Calculated properties

| Compound | System | Method | Mass-weighted displacement ΔQ between the charge states (-1/-2) [amu^½ Å] | Largest displacement of an atom between the charge states (-1/-2) [Å] |
|---|---|---|---|---|
| 2H-AlN | V_N–V_Al complex, net spin 1 μB at charge -1 and 0 μB at charge -2 | DFT-r2SCAN | 2.12 | 0.28 |